DFT results

Q: What does r2SCAN+rVV10 give for Sb2Se [No. 1]?
A: The mean Bader basin volume (Sb) is 30.8 Å³ and the mean Bader basin volume (Se) is 33.3 Å³.

Q: What does r2SCAN meta-GGA give for SrNiSn3 [No. 65]?
A: The mean Bader basin volume (Sr) is 19.6 Å³, the mean Bader basin volume (Ni) is 17.8 Å³ and the mean Bader basin volume (Sn) is 29.4 Å³.

Q: What does r2SCAN+rVV10 give for C22H28N2O4 [No. 2]?
A: The mean Bader basin volume (C) is 9.3 Å³, the mean Bader basin volume (H) is 6.4 Å³, the mean Bader basin volume (O) is 14.1 Å³ and the mean Bader basin volume (N) is 15.0 Å³.

Task: estimate the r2SCAN+rVV10 result for Cs3BiF [No. 14].
Answer: mean Bader basin volume (Cs) 41.8 Å³, mean Bader basin volume (Bi) 62.6 Å³ and mean Bader basin volume (F) 19.0 Å³

Task: estimate the r2SCAN meta-GGA result for V3Fe [No. 225].
Answer: mean Bader basin volume (V) 11.6 Å³ and mean Bader basin volume (Fe) 15.7 Å³

Q: What does r2SCAN+rVV10 give for Ba6N3I2Cl [P-3m1]?
A: The mean Bader basin volume (Ba) is 27.9 Å³, the mean Bader basin volume (N) is 22.1 Å³, the mean Bader basin volume (I) is 45.8 Å³ and the mean Bader basin volume (Cl) is 33.6 Å³.

Task: estimate the r2SCAN+rVV10 result for RbYbInTe3 [No. 63].
Answer: mean Bader basin volume (Rb) 29.9 Å³, mean Bader basin volume (Yb) 17.9 Å³, mean Bader basin volume (In) 23.1 Å³ and mean Bader basin volume (Te) 49.1 Å³

Q: What does r2SCAN meta-GGA give for Li3BiMg2O6 [C2/m]?
A: The mean Bader basin volume (Li) is 3.1 Å³, the mean Bader basin volume (Bi) is 12.0 Å³, the mean Bader basin volume (Mg) is 4.5 Å³ and the mean Bader basin volume (O) is 14.8 Å³.

Task: estimate the r2SCAN meta-GGA result for LiPdCd2 [No. 225].
Answer: mean Bader basin volume (Li) 3.6 Å³, mean Bader basin volume (Pd) 21.8 Å³ and mean Bader basin volume (Cd) 21.4 Å³

Task: estimate the r2SCAN+rVV10 result for C22H30MnN12O8 [No. 2].
Answer: mean Bader basin volume (Mn) 10.2 Å³, mean Bader basin volume (C) 8.8 Å³, mean Bader basin volume (O) 18.0 Å³, mean Bader basin volume (N) 12.8 Å³ and mean Bader basin volume (H) 5.1 Å³

Task: estimate the r2SCAN+rVV10 result for C14H11LiO4 [No. 2].
Answer: mean Bader basin volume (Li) 3.1 Å³, mean Bader basin volume (H) 6.2 Å³, mean Bader basin volume (C) 10.3 Å³ and mean Bader basin volume (O) 16.6 Å³

Q: What does r2SCAN meta-GGA give for SrRh2B2 [No. 139]?
A: The mean Bader basin volume (Sr) is 18.8 Å³, the mean Bader basin volume (Rh) is 18.0 Å³ and the mean Bader basin volume (B) is 12.7 Å³.

Task: estimate the r2SCAN+rVV10 result for Ag2HgGeTeSe3 [No. 8].
Answer: mean Bader basin volume (Ag) 23.3 Å³, mean Bader basin volume (Hg) 27.6 Å³, mean Bader basin volume (Ge) 17.4 Å³, mean Bader basin volume (Te) 36.2 Å³ and mean Bader basin volume (Se) 29.7 Å³

Task: estimate the r2SCAN meta-GGA result for La3NiRh [No. 12].
Answer: mean Bader basin volume (La) 29.2 Å³, mean Bader basin volume (Ni) 24.9 Å³ and mean Bader basin volume (Rh) 30.3 Å³

Task: estimate the r2SCAN meta-GGA result for Y5Ru4Sn [No. 123].
Answer: mean Bader basin volume (Y) 15.0 Å³, mean Bader basin volume (Ru) 25.5 Å³ and mean Bader basin volume (Sn) 32.6 Å³

Task: estimate the r2SCAN+rVV10 result for Fr2AgBi [No. 63].
Answer: mean Bader basin volume (Fr) 46.1 Å³, mean Bader basin volume (Ag) 34.3 Å³ and mean Bader basin volume (Bi) 50.9 Å³

Q: What does r2SCAN meta-GGA give for Ba2MgGe2O7 [P-421m]?
A: The mean Bader basin volume (Ba) is 24.8 Å³, the mean Bader basin volume (Mg) is 5.2 Å³, the mean Bader basin volume (Ge) is 8.4 Å³ and the mean Bader basin volume (O) is 17.6 Å³.

Task: estimate the r2SCAN meta-GGA result for NpPt [No. 63].
Answer: mean Bader basin volume (Np) 21.1 Å³ and mean Bader basin volume (Pt) 25.5 Å³

Task: estimate the r2SCAN meta-GGA result for ZrCo2RuB [No. 123].
Answer: mean Bader basin volume (Zr) 12.7 Å³, mean Bader basin volume (Co) 12.6 Å³, mean Bader basin volume (Ru) 16.9 Å³ and mean Bader basin volume (B) 7.2 Å³

Task: estimate the r2SCAN meta-GGA result for Ca2MgPd4As3 [No. 115].
Answer: mean Bader basin volume (Ca) 13.9 Å³, mean Bader basin volume (Mg) 6.2 Å³, mean Bader basin volume (Pd) 22.3 Å³ and mean Bader basin volume (As) 22.3 Å³

Task: estimate the r2SCAN meta-GGA result for PrAsS [No. 62].
Answer: mean Bader basin volume (Pr) 19.2 Å³, mean Bader basin volume (As) 24.4 Å³ and mean Bader basin volume (S) 26.4 Å³

Task: estimate the r2SCAN meta-GGA result for La2Au3GaGe4 [No. 115].
Answer: mean Bader basin volume (La) 22.7 Å³, mean Bader basin volume (Au) 24.2 Å³, mean Bader basin volume (Ga) 18.3 Å³ and mean Bader basin volume (Ge) 18.6 Å³

Task: estimate the r2SCAN+U result for SnWF5 [No. 15].
Answer: mean Bader basin volume (Sn) 21.4 Å³, mean Bader basin volume (W) 14.0 Å³ and mean Bader basin volume (F) 14.1 Å³

Task: estimate the r2SCAN meta-GGA result for Y3Ru2Al9 [Immm].
Answer: mean Bader basin volume (Y) 15.8 Å³, mean Bader basin volume (Ru) 29.4 Å³ and mean Bader basin volume (Al) 16.6 Å³